Calculated properties

| formula | space group | system | functional | remark | result |
|---|---|---|---|---|---|
| Pt4PbBi2Sb | Pmm2, orthorhombic | +3% biaxial strain parallel to (001), zero out-of-plane strain | PBE | - | mean distance to the nearest neighbour 2.870 Å; shortest distance from Pb to its first shell of neighbours 2.972 Å; longest distance from Pb to its first shell of neighbours 2.980 Å |
| Mn6RuPtN2 | P4/mmm, tetragonal | - | PBEsol | doubtful | magnetic moment 1.0 μB/atom |
| BaFe2ZrO6 | P4/mmm | - | PBEsol | without LO-TO splitting | highest zone-center phonon 690 cm-1 |
| Pb5Ti3Mn2O15 | Pmm2, orthorhombic | - | PBE+U | - | largest spin moment on one atom 3.240 μB |